DFT results

- As dangling bond (back-bonds to one As, one Ga and one In) near Al2O3 on In0.5Ga0.5As(001) with an As-terminated surface, 1.4 Å into the In0.5Ga0.5As from interface 2, the lower As-terminated (001) face of In0.5Ga0.5As against Al2O3, total charge +1, reaction: As-H + H in a bond of the channel → bare As + H2: HISS (remark: one path at one site in one model; the bonds that change differ from those named; an end point may not be fully relaxed; the reactants have a lower arrangement; not checked against measurements) E_initial w.r.t. isolated dangling bond (q = 0) + H2(g) + hole at the In0.5Ga0.5As VB edge -0.72 eV